Task: estimate the DFT-HSE06 result for Rb₂Li₂PuSe₄ (space group C2/m, No. 12).
Answer: calculated least direct gap 1.65 eV